First-principles data

clean C54-TiSi2(001), surface Ti atom (bonded to H and 8 Si, and to C of the adsorbate; level with the adsorbate-free surface's top heavy atom) beside intact adsorbed dicobalt hexacarbonyl tert-butylacetylene, adsorbate coverage of 0.64 per nm² / PBEsol ΔSCF on r2SCAN+rVV10 geometries (remark: its lab check passed, but had no case like this; the thin slab distorts; the surface is metastable, as it has a lower form; partly dissociated, with a bond stretched by over 18%) / Ti 2p3/2 CLS relative to the substrate component 0.38 eV
TiO2(001) (anatase, hydroxylated, terminal OH at 4.7 nm⁻²), surface Ti atom (bonded to 5 O, and to O of the adsorbate; 1.5 Å below the adsorbate-free surface's top heavy atom) beside the adsorbed product of the step O-H* + MoO2Cl2 → O-MoO2Cl* + HCl, adsorbate coverage of 0.78 per nm² / r2SCAN ΔSCF on r2SCAN+rVV10 geometries (remark: its lab check passed, but had no case like this; the real surface's full reconstruction is left out; the product may have lower forms; less sure for a transition metal in a compound) / Ti 2p3/2 CLS relative to the substrate component 0.02 eV / initial-state term of ΔE_B(Ti 2p3/2) relative to the substrate line -0.11 eV / final-state (screening) contribution to the Ti 2p3/2 binding energy shift from the substrate line 0.13 eV
bare (100) face of TiN, surface Ti atom (bonded to 5 N, and to B of the adsorbate; level with the adsorbate-free surface's top heavy atom) beside the adsorbed product of the step B2H6 → H* + B2H5* (B2H6 dissociates at its B-H bond), adsorbate coverage of 0.86 per nm² / PBEsol ΔSCF on r2SCAN+rVV10 geometries (remark: its lab check passed, but had no case like this; the product may have lower forms) / Ti 2p3/2 CLS relative to the substrate component 0.04 eV